Computed values

With r2SCAN meta-GGA, we obtain for Fe<sub>8</sub>GaGe<sub>2</sub> in Immm, orthorhombic a calculated E<sub>gap</sub> of 0.00 eV. Calculations on Cr<sub>2</sub>ReO<sub>5</sub> in C2/c, monoclinic with r2SCANh yield a calculated E<sub>gap</sub> of 2.26 eV. Calculations on Rb<sub>2</sub>(NH<sub>2</sub>)Cl in P2<sub>1</sub>/m, monoclinic with r2SCAN+rVV10 yield a calculated E<sub>gap</sub> of 3.00 eV. With r2SCAN meta-GGA, we obtain for Ca2CuNiN2 in P42/mnm a calculated E<sub>gap</sub> of 0.00 eV. With HSE06 hybrid DFT, we obtain for Ge2TcO6 in P-31m a calculated E<sub>gap</sub> of 2.77 eV. With r2SCANh, we obtain for gold(I) iodide in P4<sub>2</sub>/ncm, tetragonal a calculated E<sub>gap</sub> of 2.73 eV. Calculations on Cu2CdGeTeSe3 in Cm with HSE06 with spin-orbit coupling yield a calculated E<sub>gap</sub> of 0.67 eV. With r2SCAN meta-GGA, we obtain for BaMn<sub>2</sub>Cr<sub>2</sub>F<sub>12</sub> in Pn-3m, cubic a calculated E<sub>gap</sub> of 2.33 eV. Calculations on Heusler Co<sub>2</sub>ZrAl with r2SCAN meta-GGA yield a calculated E<sub>gap</sub> of 0.00 eV. Calculations on Co<sub>2</sub>Ni<sub>3</sub>In in Cmmm, orthorhombic with r2SCAN meta-GGA yield a calculated E<sub>gap</sub> of 0.00 eV. Calculations on ruthenium trioxide in Immm, orthorhombic with r2SCAN+rVV10 yield a calculated E<sub>gap</sub> of 0.00 eV. Calculations on TcAu2Tl5 in C2/m with r2SCAN meta-GGA yield a calculated E<sub>gap</sub> of 0.00 eV. With r2SCAN meta-GGA, we obtain for Ga<sub>2</sub>Ge<sub>7</sub> in P2<sub>1</sub>/m, monoclinic a calculated E<sub>gap</sub> of 0.00 eV. With r2SCAN+rVV10, we obtain for TaNbSb<sub>2</sub> in I4/mmm, tetragonal a calculated E<sub>gap</sub> of 0.00 eV. With r2SCAN meta-GGA, we obtain for PdSi<sub>6</sub> in P-3m1, trigonal a calculated E<sub>gap</sub> of 0.00 eV. Calculations on CaLaTiNbO<sub>6</sub> in Cc, monoclinic with r2SCAN meta-GGA yield a calculated E<sub>gap</sub> of 0.00 eV. With r2SCAN meta-GGA, we obtain for TiCr4B10 in P-6m2 a calculated E<sub>gap</sub> of 0.00 eV. Calculations on MgRu in P4/mmm, tetragonal with r2SCAN meta-GGA yield a calculated E<sub>gap</sub> of 0.00 eV. Calculations on NaLiLu<sub>2</sub>(NO<sub>3</sub>)<sub>8</sub> in P1, triclinic with GW (G0W0 from r2SCAN) yield a calculated E<sub>gap</sub> of 7.98 eV. Calculations on Mn<sub>2</sub>Ti<sub>3</sub>N<sub>5</sub> in P4/mmm, tetragonal with r2SCAN meta-GGA yield a calculated E<sub>gap</sub> of 0.00 eV. With HSE06 with spin-orbit coupling, we obtain for HgCd<sub>2</sub>Te<sub>3</sub> in Imm2, orthorhombic a calculated E<sub>gap</sub> of 0.64 eV. With r2SCAN meta-GGA, we obtain for orthorhombic SnCoMgS3 in Pnma a calculated E<sub>gap</sub> of 1.08 eV. Calculations on sodium alanate in P2<sub>1</sub>/c, monoclinic with r2SCANh yield a calculated E<sub>gap</sub> of 4.59 eV. Calculations on RbKAgBi in Ama2, orthorhombic with HSE06 hybrid DFT yield a calculated E<sub>gap</sub> of 1.33 eV.